DFT results

Formula; System; Functional; Remark; Hf 4f7/2 binding energy shift relative to the substrate peak [eV]
hydroxylated monoclinic HfO2(-111), with 2.3 terminal OH and 2.3 bridging OH per nm²; "surface Hf atom (bonded to 6 O, and to O of the adsorbate; 1.9 Å below the adsorbate-free surface's top heavy atom) beside intact adsorbed N2O, coverage 0.76 per nm²"; HSE06 ΔSCF on r²SCAN+rVV10 geometries; "its lab check passed, but had no case like this; less sure for a transition metal in a compound"; 0.23